With r2SCAN meta-GGA, we obtain for Na2PaMoO6 in C2/m an average Bader charge of Na of 0.89 e, an average Bader charge of Pa of 2.94 e, an average Bader charge of Mo of 2.66 e and an average Bader charge of O of -1.23 e.